Calculations on ThB6 (Pm-3m) with r2SCAN yield a resistivity at 300 K of 6.7 μΩ cm. With r2SCAN, we obtain for YRu2Si2 (I4/mmm) a resistivity at 300 K of 15.4 μΩ cm. Calculations on ScZrP2 (R-3m) with PBEsol yield a resistivity at 300 K of 18.1 μΩ cm. With r2SCAN, we obtain for NbW (P4/nmm) a resistivity at 300 K of 5.5 μΩ cm. With r2SCAN, we obtain for ThPd2 (I4/mmm) a resistivity at 300 K of 8.9 μΩ cm. With r2SCAN, we obtain for SrRuPH (P4/nmm) a resistivity at 300 K of 26.6 μΩ cm. Calculations on Ni5InP (P4/mmm) with PBEsol yield a resistivity at 300 K of 11.5 μΩ cm. With r2SCAN, we obtain for LuNbB4 (P6/mmm) a resistivity at 300 K of 8.7 μΩ cm. With PBEsol, we obtain for ThSi2-type YSi2 (I41/amd) a resistivity at 300 K of 25.4 μΩ cm. As measured, YSi2 (phase not stated) has a resistivity of 69 μΩ cm (298 K). Calculations on RbAgCd4As2 (R-3m) with PBEsol yield a resistivity at 300 K of 11.9 μΩ cm. Calculations on NiAuSn2 (P-3m1) with r2SCAN yield a resistivity at 300 K of 11.1 μΩ cm. Calculations on TaMoN (P4/nmm) with PBEsol yield a resistivity at 300 K of 11.2 μΩ cm.